transition-state theory on r2SCAN+rVV10 run on F-terminated amorphous HfO2 (6.7 F nm⁻²), tricarbonyl(trimethylenemethane)ruthenium adsorbed on a full inhibitor layer of butanethiol (bound by BuSH + F* → C4H9S* + HF; 4.2 per nm²), less one molecule per cell,, 1.19 nm² cell, gas at 10 Pa (remark: not checked against measurements; one patch of a glass that a learned potential made; the slab has a lower form; with estimated vibrations) finished: log10 of the equilibrium fractional coverage by the intact molecule, ignoring reactions (250 °C) = -7.0